- a-InGaZnO₄ (low density, 5.53 g/cc), O atom (bonded to 1 In, 1 Ga and 2 Zn; 3.21 Å from the defect) at an O vacancy holding two H (charge +2; as one H on metal and a hydroxyl; the missing O was bonded to 3 In and 1 Ga; nearest metals Ga at 1.9 Å, In at 2.3 Å, In at 2.4 Å, In at 2.6 Å and In at 3.5 Å): DFT (r2SCAN) (remark: such values missed their lab check; a learned potential made the glass; includes a lasting rearrangement of the glass) ¹⁷O quadrupolar coupling constant C_Q 1.64 MHz, quadrupolar asymmetry parameter ηQ 0.64